DFT results

NaLiTa2S4 [Pnnm]; DFT-r2SCAN; shear modulus: 58.8 GPa; Young's modulus: 145 GPa
beta-ThCl4; DFT-r2SCAN; shear modulus: 19 GPa; Young's modulus: 48 GPa
Rh3Ni2Hf3B [P-62m, No. 189]; DFT-r2SCAN; shear modulus: 106.1 GPa; Young's modulus: 273 GPa
Cu(OH)Cl [P21/c]; r²SCAN+rVV10; shear modulus: 22 GPa; Young's modulus: 57 GPa
LiI [P63/mmc, No. 194]; DFT-r2SCAN; shear modulus: 12 GPa; Young's modulus: 30 GPa; vs observed: LiI (NaCl structure, Fm-3m): shear modulus 10.89 GPa (polycrystal, 298 K, Voigt-Reuss-Hill average of single-crystal constants, from single-crystal elastic constants), Young's modulus 27.45 GPa (polycrystal, 298 K, Voigt-Reuss-Hill average of single-crystal constants, from single-crystal elastic constants)
VNa2IO7 [P-1, No. 2]; r²SCAN+U; shear modulus: 19 GPa; Young's modulus: 50 GPa
NbO [Pm-3m, No. 221]; DFT-PBE; shear modulus: 149 GPa; Young's modulus: 371 GPa
FeTiSi [Ima2, No. 46], no spin; DFT-r2SCAN; shear modulus: 123 GPa; Young's modulus: 308 GPa